Computed values

r2SCAN+rVV10 gives InGaTeSe (P-6m2) a volume per atom of 30 Å³ per atom.